* MgIn2CdCl6 in R3: r2SCAN meta-GGA theoretical lowest direct bandgap 3.685 eV
* Ca3MgZn2N2P2 in Pm: vdW-DF3-opt1 theoretical lowest direct bandgap 0.918 eV
* Ca3MgW4O16 in C2: HSE06 hybrid DFT theoretical lowest direct bandgap 4.932 eV
* InGaAl6Sb8 in Cm: HSE06 hybrid DFT theoretical lowest direct bandgap 1.242 eV
* Cd3Zn3SSe5 in Cm: B3LYP theoretical lowest direct bandgap 2.145 eV
* Zn3Pb5Se4Te4 in Cm, on the lattice of Zn3Hg5Se4Te4: DFT (PBEsol) theoretical lowest direct bandgap 0.537 eV
* KB3S5 in P1: r2SCAN50 theoretical lowest direct bandgap 6.290 eV
* MgCd4S3Te2 in R3m, +3% uniaxial strain along [0001], other dimensions held: HSE06 hybrid DFT theoretical lowest direct bandgap 0.850 eV, E(ε) − E(0) 6.014 meV/atom, uniaxial tensile stress (negative in compression) 2.424 GPa
* beta-tin selenide, pressure: 0.5 GPa: HISS theoretical lowest direct bandgap 0.857 eV; vs measured: SnSe (Pnma) at ambient pressure: smallest direct gap = 1.3 eV (bulk)
* InAl7As7P in Cm, (100)-plane biaxial strain: -3%: DFT (PBEsol) theoretical lowest direct bandgap 1.041 eV
* NaPbLaBr6 in P3: GW (G0W0 from HSE06) theoretical lowest direct bandgap 5.409 eV
* Pb4Ga4GeS12 in P-42_1c, +3.6% biaxial strain parallel to (001), zero out-of-plane strain: GW (G0W0 from PBE) theoretical lowest direct bandgap 3.276 eV; vs measured: unstrained Pb4Ga4GeS12 (tetragonal, P-421c): band gap = 2.35 eV (approximate)
* ilmenite-type magnesium metasilicate, (11-20)-plane biaxial strain: +3%: AM05 theoretical lowest direct bandgap 5.673 eV; vs measured: unstrained MgSiO3 (enstatite, Pbca): band gap = 8.8 eV (300 K, normal-incidence specular reflectance)
* ordered PbS0.75Te0.25 in C2/m: r2SCAN meta-GGA theoretical lowest direct bandgap 0.831 eV
* Rb2ZnSnTe4 in I-42m: HSE06 hybrid DFT theoretical lowest direct bandgap 1.924 eV, directionally averaged hole effective mass (harmonic mean) 0.681 m_e
* ZnSiP2 in Pna21: HSE06 hybrid DFT theoretical lowest direct bandgap 2.273 eV, median optical transition energy 5.523 eV; vs measured: ZnSiP2 (chalcopyrite, I-42d): smallest direct gap = 2.98 eV (A transition, pseudodirect material)
* MgPbSnTe3 in P3m1, +1.5% uniaxial strain along [0001]: r2SCANh theoretical lowest direct bandgap 1.167 eV
* YNaSn2S4 in P2/m: EV93 theoretical lowest direct bandgap 1.068 eV
* Sc4TeSe5 in C2, +3.6% uniaxial strain along [100], other dimensions held: r2SCAN meta-GGA theoretical lowest direct bandgap 1.326 eV
* Cu3AgCd2Si2Se8 in C2: r2SCANh theoretical lowest direct bandgap 1.363 eV
* Rb2NaSbO4 in I-4, lattice parameters set to K2NaSbO4 values: r2SCAN meta-GGA theoretical lowest direct bandgap 3.640 eV
* SrBiCuS2Se in Cmcm: HSE06 hybrid DFT theoretical lowest direct bandgap 2.219 eV
* WMo3S7Te in Pm: HSE06 hybrid DFT theoretical lowest direct bandgap 1.424 eV
* CdPb4S4Se in R3m: GW (G0W0 from r2SCAN) theoretical lowest direct bandgap 0.943 eV